First-principles data

[PW91] Mg3P2 (magnesium phosphide) (Pn-3m), (111)-oriented surface, 13.8-Å-thick slab: electron affinity = 2.9 eV
[r2SCAN] TaNb3V2C6 (C2/m), (100)-oriented surface, 13.8-Å-thick slab: surface energy σ = 3.1 J m⁻²
[PBE+D3] GeS2 (P42/nmc), sheet, 4 layers: cleavage energy = 0.3 J m⁻²
[PBE] TiNiSi (P4/nmm), (001)-oriented surface, 6.2-Å-thick slab (remark: doubtful): density of states within about 0.2 eV of the Fermi energy = 0.517 states/eV per atom
[r2SCAN] Hf2S3Se (P3m1), substitutional P impurity at the S site (PS) (site 3 of 3), substituted fraction x = 1/12 (remark: doubtful: it includes the strain energy of another functional's geometry): substitutional energy = 2.7 eV
[PBEsol] CrFeB2 (Pmc2_1): lattice parameter a = 2.911 Å, b-axis lattice constant = 4.078 Å, length of lattice vector c = 5.436 Å, mass per unit volume = 6.663 g/cm^3, mean NN distance = 1.953 Å, shortest interatomic contact = 1.775 Å
[PBEsol] alpha-tantalum hemicarbide (P-3m1), neutral Ta vacancy defect (VTa), supercell size: 27 atoms: density of states within about 0.4 eV of the Fermi energy = 0.423 states/eV per atom
[r2SCAN] In6PNAs2Sb2 (Cm): formation enthalpy = -0.2 eV per atom
[PBEsol] AuCu3Sn4 (P-3m1): atomic volume = 19 Å³ per atom
[BLYP+D3] ZnPS3 (C2/m), sheet, 2-layer-thick film: electron effective mass m* = 0.26 m₀
[PBEsol] Mo2S3Se (P-6m2), substitutional Nb impurity at the Mo site (NbMo) (site 1 of 3), substituted fraction x = 1/12 (remark: doubtful): total spin magnetic moment of the cell = 0.000 Bohr magnetons, max. atomic spin moment ms = 0.000 Bohr magnetons
[optB88-vdW] BaSrF4 (R-3m), substitutional Ca impurity at the Sr site (CaSr), substituted fraction x = 1/4 (remark: doubtful: it includes the strain energy of another functional's geometry): substitutional energy = 0.3 eV
[PBEsol] HfTiN2 (C2), substitutional Bi impurity at the Hf site (BiHf) (site 3 of 3), Bi doping level: 11.1%: density of states within about 0.4 eV of the Fermi energy = 0.403 states/eV per atom
[HSE06] GeCrTe3, substitutional vanadium impurity at the Cr site in a sheet, V doping level: 25%: IP = 5.3 eV
[PBE] Fe3Sn (P6_3/mmc), (0001)-oriented surface, 4.3-Å-thick slab: density of states within about 0.2 eV of the Fermi energy = 1.115 states/eV per atom, spin polarization near EF = -68.39 %, max. atomic spin moment ms = 2.472 Bohr magnetons
[PBEsol] Lu2AlGaB8 (Amm2), neutral Lu vacancy defect (VLu), supercell size: 24 atoms: density of states within about 0.4 eV of the Fermi energy = 0.149 states/eV per atom
[r2SCAN] hcp zirconium, (11-20)-oriented surface, 6.5-Å-thick slab: E_vac − EF = 3.0 eV [measured: Zr (P63/mmc): work function 4.13 eV (thermionic emission)]
[PBEsol] HfSnO4 (Cmmm), (010)-oriented surface, 13.6-Å-thick slab: mean NN distance = 2.017 Å, geometric slab thickness excluding atomic radii = 13.15 Å, shortest interatomic contact = 1.953 Å
[PBEsol] Ga3Sn (Cm), substitutional Cd impurity at the Ga site (CdGa) (site 1 of 3), substituted fraction x = 1/24: density of states within about 0.4 eV of the Fermi energy = 0.304 states/eV per atom
[MACE-MPA-0 (machine-learned potential)] Cd3HgS4 (Amm2), substitutional Ag impurity at the Hg site (AgHg), substituted fraction x = 1/4: substitutional energy = 0.4 eV
[PBE] Sc2AlN3 (I4/mmm): Hill-averaged shear modulus GH = 155.2 GPa, Young's modulus (Voigt–Reuss–Hill average) = 370.9 GPa, stiffness matrix element C11 = 420.2 GPa, stiffness matrix element C12 = 52.35 GPa, stiffness matrix element C13 = 126.8 GPa, stiffness matrix element C33 = 370.9 GPa
[r2SCAN+D3(BJ)] AlCl3 (aluminium chloride) (C2/m), sheet, 4-layer-thick film: calculated direct band gap = 6.005 eV
[PBEsol] PaPt3 (P6_3/mmc): stiffness matrix element C33 = 314.0 GPa, stiffness matrix element C44 = 40.90 GPa, VRH Poisson's ratio = 0.369, polycrystalline P-wave velocity = 4.068 km/s, vt (polycrystal) = 1.854 km/s, Debye temperature ΘD from the average sound velocity = 239.3 K
[PET-OMAD-S (machine-learned potential)] Cs2ClBr (R-3m): Hill-averaged shear modulus GH = 6.17 GPa, Young's modulus (Voigt–Reuss–Hill average) = 15.84 GPa, stiffness matrix element C11 = 20.28 GPa, stiffness matrix element C12 = 7.09 GPa, stiffness matrix element C13 = 9.65 GPa, stiffness matrix element C33 = 16.48 GPa